Simulation summary

Task: estimate the PET-MAD-S 1.6 (machine-learned potential) result for orthorhombic Al3As5BGa (space group Imm2, #44).
Answer: shear modulus (Hill average) 49.36 GPa, Young's modulus (Hill average) 121.5 GPa, Poisson's ratio (Hill average) 0.230, Vickers hardness (empirical estimate) 7.454 GPa, longitudinal speed of sound in a polycrystal 5.759 km/s and transverse speed of sound in a polycrystal 3.410 km/s

Task: estimate the DFT-LDA result for the (100) surface of ZrTiN (space group Pmn21) (6.3 Å film).
Answer: work function 2.72 eV

Q: What does GGA-PBEsol give for a tungsten dopant on a silicon site in C54 Si2Ti (space group Fddd, #70) (1-in-24 replacement)?
A: The density of states within about 0.4 eV of the Fermi level is 0.419 states/eV per atom.

Q: What does AM05 give for a neutral Ni-on-Ge antisite (site 2 of 3) in SrNiGe2 (space group P2/m) (32-atom cell, from the pure elements) (remark: doubtful: it includes the strain energy of another functional's geometry)?
A: The formation energy is 1.14 eV.

Task: estimate the r²SCAN+SOC result for a platinum dopant on a germanium site in hexagonal Ge3Y5 (space group P63/mcm, #193) (1-in-12 replacement).
Answer: density of states within about 0.4 eV of the Fermi level 0.585 states/eV per atom

Task: estimate the GGA-PBEsol result for tetragonal AgCu9 (space group P4/m, #83).
Answer: lowest optical phonon at the zone centre (negative if imaginary) 113.3 cm⁻¹

Q: What does r²SCAN+SOC give for tetragonal ordered TiVGe0.5Si0.5 (space group P4mm, #99)?
A: The density of states within about 0.4 eV of the Fermi level is 0.552 states/eV per atom.

Task: estimate the r²SCAN result for stannite-type CuMn2InSe4 (space group I-42m).
Answer: largest spin moment on one atom 4.354 μB

Q: What does GGA-PBEsol give for neutral lithium in an interstitial position in monoclinic Pb4S5Se2Sn3 (space group Cm, #8) (42-atom simulation cell)?
A: The theoretical gap between filled and empty levels is 0.000 eV.

Q: What does DFT-LDA give for monoclinic PbS2Sn (010) (space group C2/m, #12) (8.2 Å slab) (remark: doubtful: it includes the strain energy of another functional's geometry)?
A: The surface energy is 0.33 J/m2.

Q: What does N12 give for monoclinic Ca2Hf3O8 (110) (space group C2/m, #12) (5.5 Å slab)?
A: The ionization potential is 5.70 eV.

Q: What does GGA-PBEsol give for a neutral copper vacancy (next to 8 Cu and 4 Ni) in tetragonal Co2Cu2Ni3 (space group I4mm, #107) (35-atom supercell, elemental reference states)?
A: The formation energy is 1.39 eV.

Task: estimate the PET-OMat-S (machine-learned potential) result for orthorhombic Ga2SnSrZn (space group Imm2, #44).
Answer: shear modulus (Hill average) 15.50 GPa, Young's modulus (Hill average) 41.51 GPa, Poisson's ratio (Hill average) 0.339, longitudinal speed of sound in a polycrystal 3.316 km/s, transverse speed of sound in a polycrystal 1.636 km/s and elastic Debye temperature 190.7 K

Task: estimate the r²SCAN result for a neutral Sn vacancy (4-fold site) in Sn2GeSi3N8 (space group R3m) (28-atom cell) (remark: doubtful: the moment doesn't fit the electron count, so bands are partly filled on this k-mesh).
Answer: net spin moment of the cell 2.806 μB and largest spin moment on one atom 0.635 μB

Task: estimate the DFT-LDA result for tetragonal CoIn6 (space group P4/mmm, #123).
Answer: density of states within about 0.4 eV of the Fermi level 0.621 states/eV per atom

Task: estimate the SCAN result for monoclinic PdPtSi4V6 (space group Pm, #6) (remark: doubtful: it includes the strain energy of another functional's geometry).
Answer: formation energy -0.49 eV/atom

Task: estimate the HSE result for monoclinic MnNiS3Se (space group Cm, #8).
Answer: largest spin moment on one atom 3.318 μB

Q: What does r²SCAN+rVV10 give for monoclinic Pt2S3Se2TaTe (space group Cm, #8)?
A: The theoretical band gap is 0.00 eV.

Task: estimate the DFT-LDA result for Ta3NbMo4 (space group Im-3m).
Answer: density of states within about 0.4 eV of the Fermi level 0.757 states/eV per atom

Task: estimate the GGA-PBEsol result for a tungsten dopant on a vanadium site in AlB2-type B2V (25% W doping).
Answer: density of states within about 0.4 eV of the Fermi level 0.416 states/eV per atom

Q: What does HISS give for orthorhombic Co5FeMn6 (space group Immm, #71)?
A: The magnetic moment is 2.67 μB/atom.

Q: What does GGA-PBEsol give for orthorhombic Ta3Ti2Tl3 (space group Amm2, #38)?
A: The density is 13.91 g/cm³, the mean distance to the nearest neighbour is 2.859 Å, the lattice constant a is 4.315 Å, the lattice constant b is 7.780 Å, the lattice constant c is 8.904 Å and the mean distance from Ti to its 12 nearest neighbours is 2.976 Å.

Task: estimate the HSE result for a beryllium dopant on an indium site in cubic InPd3 (space group Pm-3m, #221) (1-in-8 replacement).
Answer: density of states within about 0.4 eV of the Fermi level 0.555 states/eV per atom

Q: What does PET-OMAD-S (machine-learned potential) give for monoclinic Al2LiPd6Pt3 (space group C2/m, #12)?
A: The transverse speed of sound in a polycrystal is 2.221 km/s and the elastic Debye temperature is 307.1 K.

Q: What does HSE give for a neutral zirconium vacancy in hexagonal Al3MnSi2Zr3 (space group P-62m, #189) (27-atom simulation cell)?
A: The density of states within about 0.4 eV of the Fermi level is 0.395 states/eV per atom, the spin polarisation near the Fermi level is -8.22 %, the net spin moment of the cell is 6.38 μB and the largest spin moment on one atom is 3.458 μB.

Q: What does r²SCAN give for monoclinic GePtZr2 (010) (space group P21/m, #11) (3.9 Å slab)?
A: The work function is 3.83 eV.

Q: What does DFT-LDA give for Ca2Zn7In (space group P-4m2) (remark: doubtful: it includes the strain energy of another functional's geometry)?
A: The formation energy is -0.17 eV/atom.

Q: What does PET-OMat-S+D3(BJ) (machine-learned potential) give for chalcopyrite MgP2Si?
A: The shear modulus (Hill average) is 32.50 GPa, the Young's modulus (Hill average) is 85.41 GPa, the elastic constant C11 is 127.8 GPa, the elastic constant C12 is 57.95 GPa, the elastic constant C13 is 66.57 GPa and the elastic constant C33 is 76.27 GPa.

Q: What does GGA-PBEsol give for Rh2AgAuP4O16 (space group C2/m) (remark: doubtful)?
A: The volume is 12.0 Å³/atom.

Task: estimate the BEEF-vdW result for orthorhombic O4PtSn (100) (space group Cmmm, #65) (13.1 Å slab).
Answer: surface energy 1.36 J/m2

Task: estimate the MS1 result for orthorhombic Br2CdCl2KRb (space group Cmcm, #63).
Answer: electron effective mass 0.49 m_e

Q: What does rVV10 give for monoclinic ordered In2S0.5Se0.5Te2 (space group Cm, #8)?
A: The theoretical band gap is 0.00 eV.